Cu at the Σ = 5 (210)[001] symmetric tilt grain boundary in bcc W, 1.11 solute atoms per nm² | GGA-PBEsol (remark: the same calculation in r2SCAN missed its lab check) | segregation energy at the most favorable segregation site, referenced to the lowest-energy bulk W site (negative means segregation is favorable) -1.57 eV